| formula | system | theory | remark | result |
|---|---|---|---|---|
| SiO2 on polar GaN surfaces | N atom (bonded to 1 Ge at 1.87 Å and 3 Ga at 1.97 to 2.02 Å; bonded to the added Ge; 1.4 Å into the GaN from the interface at the Ga face (0001) of GaN) at a Ga dangling bond (backed by three N) with Ge in place of the Ga (charge +1; spin moment 1 μB; 0.7 Å into the GaN from the interface at the Ga face (0001) of GaN) in a stack | PBEsol ΔSCF on HSE06 geometries | atoms' shifts narrowly missed their lab check; one small model of the interface | initial-state contribution to the N 1s core-level shift relative to the mean line position inside defect-free GaN 0.63 eV; N 1s core-level shift due to final-state screening, measured from the interior average of the GaN with the defect absent -0.11 eV |
| SiO2 film on Si3N4 | N atom (bonded to 2 Si at 1.68 to 1.72 Å and 1 Al at 1.86 Å; bonded to the added Al; 2.9 Å into the amorphous Si3N4 from the interface) at a Si dangling bond (backed by three N) with Al in place of the Si (charge -1; spin moment 1 μB; 2.1 Å into the amorphous Si3N4 from the interface) in a stack | PBEsol ΔSCF on HSE06 geometries | atoms' shifts narrowly missed their lab check; one small model of the interface | ΔE_init(N 1s) relative to the mean binding energy inside defect-free a-Si3N4 -1.63 eV; screening contribution to the N 1s binding-energy shift with respect to the average inside the a-Si3N4 without the defect 0.01 eV |
| bare Ge(100), with buckled dimers (p(2×2)) | N atom (in C6H18HfN3; bonded to 2 C and Hf) of the adsorbed product of the step Hf(NMe2)3* → Hf(NMe2)2* + NMe2* (earlier: Hf(NMe2)4 dissociates at its bond to NMe2), coverage 0.78 per nm² | r2SCAN ΔSCF on r2SCAN+rVV10 geometries | not checked against measurements; the product may have lower forms | initial-state contribution to ΔCEBE(N 1s) w.r.t. N bonded to 2 C and Hf in an isolated Hf(NMe2)4 molecule 2.34 eV |
| bare β-Si3N4(0001) | N atom (bonded to C and W) of intact adsorbed W(NtBu)2(NMe2)2, coverage 0.67 per nm² | r2SCAN ΔSCF on r2SCAN+rVV10 geometries | not checked against measurements; the surface is metastable, as it has a lower form; partly dissociated, with a bond stretched by over 18% | initial-state part of the N 1s shift (relative to N bonded to C and W in gaseous W(NtBu)2(NMe2)2) 2.62 eV |
| SiO2 (amorphous, 4.1 surface OH per nm²) | N atom (bonded to O and Si of the surface; accepting an H bond from O) of adsorbed atomic N, 0.69 nm⁻² coverage | r2SCAN ΔSCF on r2SCAN+rVV10 geometries | not checked against measurements; one small patch, and a learned potential made the glass; the surface is metastable, as it has a lower form; a bond of the surface opens; about the mean of a spin-split line | N 1s XPS shift due to initial-state effects, relative to N with 3 bonded H neighbors in NH3 vapor 2.78 eV |
| bare RuAl(110) | N atom (in C8H24N4Ta; bonded to 2 C and Ta; N-C 1.45 Å, N-Ta 2.04 Å) of reacted Ta(NMe2)5 (split into C8H24N4Ta (on Al and Ru), C2H5N (on Al and Ru) and H (on Ru)), coverage 1.00 per nm² | r2SCAN ΔSCF on r2SCAN+rVV10 geometries | not checked against measurements; other products may be lower | initial-state part of the N 1s shift (relative to N bonded to 2 C and Ta in gaseous Ta(NMe2)5, a mean over 5 such atoms, after adding the adsorbate-free surface's work function) 1.76 eV |